Computed values

[r²SCAN+rVV10] m-ZrO2 (-111) slab in vacuum (P21/c, 5 cation layers), F substituted for O at 2 F per O, 2 O replaced per 44 Å² on each face (remark: not checked against measurements): average M–O_3c bond length at the lower-vacuum-level surface = 2.10 angstrom, average net charge from Bader partitioning for oxygen bonded to 3 cations at the surface with the lower vacuum energy level = -1.30 e, average M–O_4c bond length at the lower-vacuum-level surface = 2.20 angstrom, average net charge from Bader partitioning for oxygen bonded to 4 cations at the surface with the lower vacuum energy level = -1.34 e
[r²SCAN+rVV10] free-standing cubic (P-43m) HfO2(111) slab with 5 cation layers, at +1.5% biaxial strain, bare, held to its symmetry (remark: not checked against measurements; keeps its phase only while its symmetry is held): mean bond distance from O to its 3 nearest-neighbor cations at the surface the polarization points toward = 2.23 angstrom, average Bader charge of 3-fold coordinated O on the positive polar surface = -1.35 e, mean bond distance from O to its 4 nearest-neighbor cations at the surface the polarization points toward = 2.20 angstrom, average Bader charge of 4-fold coordinated O on the positive polar surface = -1.33 e